Simulation summary

| Compound | Space group | Case | Functional | Result |
|---|---|---|---|---|
| Li3CuGeS4 | P-42m | - | rev-vdW-DF2 | formation energy -0.81 eV/atom |
| tetragonal KLiS (potassium lithium sulfide) | P4/nmm, No. 129 | temperature: 300, doping: 19 | a constant relaxation time in r2SCAN | Seebeck coefficient with 10¹⁹ electrons per cm³ at 300 K from the bands alone -181 μV/K; Seebeck coefficient with 10¹⁹ holes per cm³ at 300 K from the bands alone 475 μV/K |
| hexagonal AuScS₂ (gold scandium sulfide) | P6₃/mmc, No. 194 | - | r2SCAN+rVV10 | volume 22.4 Å³/atom |
| NbSCl | P-3m1 | - | vdW-DF-cx | formation energy -1.34 eV/atom |